DFT results

* H/Si(111) (1 ML, one H on each top Si), O atom (in Cl2HMoO2; bonded to Mo, and to 2 Si of the surface) of reacted MoO2Cl2 (split into Cl2MoO (on H and Si) and O (on Si)), coverage = 0.87/nm2: r²SCAN ΔSCF on r²SCAN+rVV10 geometries (remark: its lab check passed, but had no case like this; other products may be lower) core-level O 1s binding energy (from the vacuum level of the adsorbate-free surface, calibrated to one measured line) 536.56 eV